formula & space group & theory & largest spin moment on one atom [μB] \\
\hline
rhombohedral sodium gadolinium chloride (Na3GdCl6) & R-3 & PBE+U & 6.850 \\
rhombohedral strontium cobalt aluminum oxide (Sr3CoAlO6) & R-3c & r²SCAN & 0.000 \\